{"compound": "a 5-atom Pt cluster on bare rutile TiO2(110)", "system": "unreacted with the surface", "method": "DFT-PBEsol", "remark": "the same calculation in r2SCAN+rVV10 missed its lab check; depends on the slab's thickness", "energy of the heaped or upright form less the flat-lying form [eV]": -0.71}
{"compound": "gaseous PdCp", "system": "name: (cyclopentadienyl)palladium", "method": "binary-encounter-Bethe (BEB) theory on G0W0 levels//ωB97X-D3(BJ)", "remark": "not checked against measurements; a structure keeps a stray imaginary mode", "total electron-impact ionization cross section at 8 eV [Å²]": 0.318, "total electron-impact ionization cross section at 10 eV [Å²]": 1.29, "total electron-impact ionization cross section at 12 eV [Å²]": 2.75, "total electron-impact ionization cross section at 15 eV [Å²]": 5.30, "total electron-impact ionization cross section at 20 eV [Å²]": 9.42, "total electron-impact ionization cross section at 30 eV [Å²]": 15.1}
{"compound": "β-Ga2O3", "space_group": "C2/m", "system": "Fe on Ga's site next to Hf on Ga's site, charge +1, spin 5/2, on the Ga site with 6 O at a mean 2.00 Å and the Ga site with 6 O at a mean 2.00 Å, about C1 symmetry, nucleus: Fe with 6 O at 1.92 to 2.18 Å, part of the defect and with the most spin", "method": "hybrid DFT (HSE06)", "net spin on the atom (in its Voronoi cell) [electrons]": 4.305, "net s spin on the atom (in its PAW sphere) [electrons]": 0.012, "net p spin on the atom (in its PAW sphere) [electrons]": 0.021, "net d spin on the atom (in its PAW sphere) [electrons]": 4.234}
{"compound": "m-HfO2", "system": "Si-Nb pair (Si_{Hf}–Nb_{Hf}), charge -2, spin 1/2, about C1 symmetry, nucleus: Nb with 7 O at 2.09 to 2.30 Å, part of the defect and with the most spin", "method": "r2SCAN on HSE06 geometries", "remark": "may be spin-contaminated", "net spin on the atom (in its Voronoi cell) [electrons]": 1.454}
{"compound": "short-circuited Ru(0001)/HfO2(111)/Ru(0001) capacitor with a polar Pca2_1 film", "system": "6 cation planes thick, hcp Ru strained to fit the film, abrupt single-domain model, polarization counted from cubic fluorite, with 1/2 O added for each outermost cation at its top interface, polarized away from the top interface, planes counted from the interface that the polarization points away from", "method": "r2SCAN+rVV10", "remark": "not checked against measurements", "out-of-plane polar cation-anion offset in cation plane 1 [Å]": 0.17, "out-of-plane polar cation-anion offset in cation plane 2 [Å]": 0.15, "out-of-plane polar cation-anion offset in cation plane 3 [Å]": 0.16, "out-of-plane polar cation-anion offset in cation plane 4 [Å]": 0.16, "out-of-plane polar cation-anion offset in cation plane 5 [Å]": 0.15, "out-of-plane polar cation-anion offset in cation plane 6 [Å]": 0.20}
{"compound": "CoF2(110) slab", "system": "reaction Co(acac)* + F* + Sn(acac)2(g) → Co(acac)2* + SnF(acac)(g) at a top Co atom (originally bonded to 5 F), cell area 1.25 nm²", "method": "r2SCAN+rVV10", "remark": "not checked against measurements; crowded by its periodic images", "reaction energy of the ligand's uptake [eV]": 0.07}
{"compound": "As2Se3 with an amorphous structure", "system": "one CO molecule, at the bottleneck in one periodic cell, closest contact 2.84 Å between C of the gas and As of the glass, opening centred 2.27 Å from the nearest atom of the undisturbed structure", "method": "rev-vdW-DF2 on r2SCAN+rVV10 geometries", "remark": "not checked against measurements; a learned potential made the glass; one of the path's saddles is unconfirmed, so the barrier may be too low; a lower path may be missing", "barrier to permeation (highest point of the easiest path through the glass, relative to the free gas) [eV]": 0.52, "barrier to diffusion (highest point of the easiest path through the glass, relative to the lowest site) [eV]": 0.76}
{"compound": "SiH3N(CH3)2(a) → SiH2N(CH3)2(a) + H(a) on Si-terminated t-MoSi2(112) predosed to a coverage of 14.5 F atoms/nm²", "system": "A = 1.24 nm²", "method": "optB88-vdW//rev-vdW-DF2", "remark": "the same calculation in rev-vdW-DF2 missed its lab check on clean surfaces' barriers; the layer has a lower arrangement that the search missed; the barrier may be too high, as the path starts above the reactants' lowest state; the surface itself rearranges; the layer rearranges into a higher form than its reference, and a lower one may exist; may include a further rebuilding of the surface", "energy of the transition state relative to the gas-phase reactant [eV]": 0.43, "energy of the transition state less that on the clean surface, both relative to the gas [eV]": 1.27}
{"compound": "fcc Au", "system": "V_{Au}-mediated Ta_{Au} diffusion, path: the lowest for long-range travel", "method": "DFT (r2SCAN)", "remark": "the same calculation in PBEsol missed its lab check", "migration volume (positive if pressure raises the barrier) [Å³]": 4.0, "slope of the migration barrier with tensile biaxial strain in the (111) plane (minimum over orientations) [meV/%]": -36, "slope of the migration barrier with tensile biaxial strain in the (111) plane (maximum over orientations) [meV/%]": -6, "slope of the migration barrier with tensile strain under uniaxial stress along [100] (minimum over orientations) [meV/%]": -74, "slope of the migration barrier with tensile strain under uniaxial stress along [100] (maximum over orientations) [meV/%]": 33}
{"compound": "Ge DB backed by three Ge atoms near the Ge(110)/GeO2 interface", "system": "0.8 Å into the Ge from interface 2, total charge 0, reaction: Ge• + H2 → Ge-H + H", "method": "RPBE", "remark": "one path at one site in one model; the released atom ends up bonded, not free; not checked against measurements", "forward barrier [eV]": 1.42, "reverse barrier [eV]": 0.88, "reaction energy (final less initial state) [eV]": 0.54}
{"compound": "amorphous InGaZnO4 with 6.9 OH/nm²", "system": "band of the umbrella of CH3 bonded to C (one mode per cell) at the reacting site after the step O-H* + ZnEt2 → O-ZnEt* + C2H6, simulation cell of 1.2 nm²", "method": "DFT-PBEsol", "remark": "not checked against measurements; one small patch, and a learned potential made the glass; the product may have lower forms; rough, from few k-points", "infrared intensity (per cell, summed over both in-plane directions) [km/mol]": 0.4}
{"compound": "diamond cubic Si", "space_group": "Fd-3m", "system": "Se-Al pair (Se_{Si}–Al_{Si}), charge 0, spin 1/2, about C3v symmetry, nucleus: Al with 3 Si at 2.41 Å and 1 Se at 2.55 Å, part of the defect, 4.04 Å from the atom with the most spin", "method": "PBEsol on HSE06 geometries", "remark": "probably depends on the cell's size", "quadrupole coupling eQVzz/h of ²⁷Al [MHz]": 18.1, "net spin on the atom (in its Voronoi cell) [electrons]": 0.024}
{"compound": "Sn substituting for W at the (112)[1-10] symmetric tilt grain boundary in C11b WSi2", "system": "one solute atom per 0.82 nm²", "method": "RPBE", "remark": "not checked against measurements", "Rice-Wang change in the work of separation per solute atom (negative if embrittling) (solute left where the cleavage finds it) [eV]": -2.89}
{"compound": "α-quartz SiO2", "space_group": "P3221", "system": "C on O's site next to interstitial K, net spin 1 μB at charge +2 and 2 μB at charge +1, in a metastable form at charge +1", "method": "DFT (r2SCAN)", "remark": "it has rearranged away from the named sites", "mass-weighted displacement ΔQ between the charge states (+2/+1) [amu^½ Å]": 8.10, "largest displacement of an atom between the charge states (+2/+1) [Å]": 0.74}
{"compound": "HfSi2", "space_group": "Cmcm", "system": "C49-type, c < a < b, uniaxial tensile stress along [100], other stress components zero", "method": "DFT-PBEsol", "true tensile stress (at 1% tensile strain) [GPa]": 1.94, "true tensile stress (at 2.5% tensile strain) [GPa]": 4.72, "true tensile stress (at 5% tensile strain) [GPa]": 9.04, "true tensile stress (at 7.5% tensile strain) [GPa]": 12.8, "true tensile stress (at 10% tensile strain) [GPa]": 15.8}
{"compound": "monoclinic O2Zr", "space_group": "P21/c", "system": "N-Ge pair (N_{O}–Ge_{Zr}), charge +1, on the O site with 3 Zr at 2.05 to 2.16 Å, atom: N with 1 O at 1.49 Å, 1 Ge at 1.88 Å and 2 Zr at 2.26 to 2.44 Å, part of the defect", "method": "HSE06 ΔSCF on r2SCAN geometries", "remark": "such values missed their lab check", "core-level N 1s binding-energy shift (relative to N on O's site at charge -1) [eV]": 3.52}
{"compound": "cyclo[CH2CH2CH2CH2CH](a) → cyclo[CH2CH2CH2CHCH](a) + H(a) step on a Ni2Al3(10-11) slab with Al termination", "method": "r2SCAN+rVV10//rev-vdW-DF2", "remark": "not checked against measurements", "reaction energy (each species adsorbed separately) [eV]": -0.23}
{"compound": "rutile GeO2", "space_group": "P42/mnm", "system": "Y on Ge's site, net spin 2 μB at charge +1 and 1 μB at charge 0", "method": "HISS", "remark": "from an extrapolated curve; such values missed their lab check", "relaxation energy (charge +1, from the geometry of charge 0) [eV]": 1.46, "Huang Rhys factor (charge +1, from the geometry of charge 0)": 36}
{"compound": "diamond(111), with one H on each top C atom", "system": "recoil ejection of C from the surface, outward normal kick, C site with 4 C-C bonds to the surface, 1.59 Å down from the uppermost atom, 0.88 nm² surface cell at 0 K", "method": "DFT (r2SCAN)", "mean length of its C-C bonds to the surface (before the kick) [Å]": 1.54}
{"compound": "amorphous In-Ga-Zn oxide (In:Ga:Zn = 10:1:1)", "system": "O atom (bonded to 3 In; 3.80 Å from the defect) at interstitial H (charge +1; as a hydroxyl; nearest metals Ga at 2.4 Å, In at 2.6 Å, In at 2.8 Å, In at 2.9 Å and Zn at 3.2 Å)", "method": "DFT (r2SCAN)", "remark": "not checked against measurements; a learned potential made the glass; includes a lasting rearrangement of the glass; without the cell's charged background, about 0.2 eV higher per unit of positive charge; with the core hole its sign may differ", "initial-state O 1s binding-energy shift (relative to its element's mean in the defect-free film) [eV]": -0.11, "initial-state O 1s binding-energy shift (relative to the same atom without the defect) [eV]": 0.06}
{"compound": "SiH2(NHtBu)2 adsorbed on bare Ta(110)", "system": "coverage 0.81 per nm², reacted: split into SiC8H21N2 (on Ta) and H (on Ta), 1 Si-H bond opened", "method": "rev-vdW-DF2", "remark": "the same calculation in r2SCAN+rVV10 missed its lab check; other products may be lower", "reactive adsorption energy from the gas (negative if exothermic) [eV]": -3.45}
{"compound": "CMo", "space_group": "P-6m2", "system": "Mo-site Si", "method": "optB86b-vdW on r2SCAN geometries", "remark": "not checked against measurements", "solution energy (against bulk Si and bulk Mo) [eV]": 4.01}
{"compound": "NiSi2", "space_group": "Fm-3m", "system": "He_{i} diffusion, He replacing Si by kick-out, maximum-energy transition state for long-range migration in all three dimensions, coordination of He: 4 Si + 3 Ni, host Si shifted off lattice sites", "method": "DFT (r2SCAN)", "Bader charge of He [e]": -0.11, "Bader volume of He [Å³]": 4.9}
{"compound": "amorphous InGaZnO_x (In/Ga/Zn molar ratio 4/2/3)", "system": "O atom (neighbours Ga at 1.81 Å (which has 3 O), Ga at 1.84 Å (4 O), Zn at 1.98 Å (4 O); 2.88 Å from the defect) at an O vacancy holding one H (charge -1; as H on metal; the missing O was bonded to 2 In and 1 Ga; nearest metals In at 1.8 Å, In at 1.8 Å, Ga at 2.1 Å, In at 3.1 Å and Ga at 3.2 Å)", "method": "r2SCAN ΔSCF", "remark": "not checked against measurements; a learned potential made the glass; it may ionize in a larger cell; metals trap two of the electrons, and in HSE06 such forms are almost never as stable as charge +1; without the cell's charged background, about 0.2 eV higher per unit of positive charge", "core-level O 1s binding-energy shift (relative to its element's mean in the defect-free film) [eV]": 0.38}